aqueous cleavage of the Si-O bond of Si(OH)2-O in the ring Si(OH)2O(SiH2O)2 (a cluster model of strained SiO2) by two HF, 3 further explicit waters, etchant at 1 mol/L, its parts already together, associative path | ωB97M-V/SMD//B3LYP-D4 (remark: this method missed its lab check; the change with temperature is unreliable) | ΔG‡(80 °C, largest rise from reactants or any earlier minimum) 65.2 kJ mol⁻¹ | log10 of the reaction rate per bond in 1/s from the Eyring equation at 80 °C with the preassociated etchant complex at 1 M 3.2
Sn-doped InAs (F-43m, 6.25% of As sites substituted, 1.1×10²¹ cm⁻³), periodic array of neutral dopants, at the undoped r2SCAN+rVV10 lattice, no spin-orbit coupling | LAK on r2SCAN geometries (remark: not checked against measurements) | number of valence-band holes per acceptor 1
first intermediate in the aqueous cleavage of the Si-N bond of Si(NHSiH3)(OH)2-NHSiH3 (a cluster model of silicon nitride) by HF2⁻ with NH4⁺, 3 further explicit waters, etchant at 1 mol/L, its parts already together, associative path; at this point: adduct | B3LYP-D4/C-PCM | silicon–nitrogen separation along the bond to the leaving group 1.762 Å | Si–F bond distance (new bond) 1.798 Å | angle subtended at the central atom by the added group and the leaving group 87 °
amorphous InZnO_x (In/Zn = 2/1), H atom (neighbours Zn at 1.82 Å (which has 4 O), In at 1.98 Å (5 O); nearest O at 2.27 and 2.45 Å; H at 1.260 Å) at two interstitial H from a split H2 (charge 0; as one H on metal and a hydroxyl; the metals nearest to either H are Zn at 1.8 Å, In at 2.0 Å, Zn at 2.5 Å, In at 2.6 Å and In at 2.6 Å) | DFT-r2SCAN (remark: such values missed their lab check, which had only other elements; a learned potential made the glass) | NQCC C_Q for ²H -0.031 MHz | asymmetry parameter η of the electric field gradient tensor 0.40
cubic yttria (space group No. 206), Zn incorporated on the Y sublattice (ZnY), on the Y site with 6 O neighbours at a mean 2.28 Å, net spin 3 μB at charge +2 and 2 μB at charge +1, in a metastable form at charge +2 | HSE06 + one-dimensional multiphonon theory (remark: the same atoms are lower as another defect; the carrier changes its orbital on the way; the host also self-traps holes; from an extrapolated curve; such values missed their lab check badly, and real capture can be far faster) | direct multiphonon-emission cross section for valence-band hole capture at 300 K, q = +1 2.7e-22 cm² | direct multiphonon-emission cross section for valence-band hole capture at 450 K, q = +1 1e-20 cm² | C$_p$ (300 K, direct multiphonon capture, defect charge q = +1 before capture) 1.9e-15 cm³/s | activation energy of the hole capture cross section near 300 K for charge state +1 0.26 eV
near-interfacial H_i defect in the SiO$_2$-on-Si(001) structure (model #2), 1.4 Å into the Si from interface 1, bonded to 2 Si at charge +1, bonded to 1 Si at charge -1 | HISS (remark: one site in one model; shallow levels aren't counted; includes a wider rearrangement of the stack) | energetically favored charge state with E$_F$ at the VBM of silicon 1 e | q at E$_F$ = E$_{CBM}$ of Si -1 e
amorphous In-Zn oxide (In:Zn = 1:5), O atom (bonded to 1 In and 3 Zn; 2.41 Å from the defect) at interstitial H (charge -1; as H on metal; nearest metals Zn at 1.6 Å, Zn at 1.6 Å, Zn at 2.6 Å, Zn at 2.7 Å and Zn at 2.9 Å) | HSE06 on r2SCAN geometries (remark: such values missed their lab check; a learned potential made the glass; the structure isn't a minimum in HSE06; usually not the lowest form at this charge; includes a lasting rearrangement of the glass) | NQCC C_Q for ¹⁷O 5.77 MHz
gallium(III) nitride (GaN), In–F complex (InGa–FN), charge +1, spin 1/2, about Cs symmetry, nucleus: Ga with 4 N at 1.93 to 1.95 Å, 3.26 Å from the atom with the most spin, mean of 2 alike | PBEsol on HSE06 geometries (remark: this charge is never the stable one; the sign means little, as η is near 1) | ⁶⁹Ga quadrupole coupling constant 3.47 MHz